## non-crystalline InGaZnO4, Zn atom (neighbours O at 1.96, 1.98, 2.06, 2.16 and 2.27 Å; nearest metal Ga at 2.95 Å; 2.64 Å from the defect) at interstitial H (charge +1; as a hydroxyl; nearest metals Ga at 2.3 Å, Zn at 2.6 Å, In at 2.8 Å, In at 2.9 Å and In at 3.0 Å)
r2SCAN results
remark: not checked against measurements; a learned potential made the glass; includes a lasting rearrangement of the glass; without the cell's charged background, about 0.2 eV higher per unit of positive charge; with the core hole its sign may differ
initial-state Zn 1s binding-energy shift (relative to its element's mean in the defect-free film): -0.35 eV
initial-state Zn 1s binding-energy shift (relative to the same atom without the defect): -0.45 eV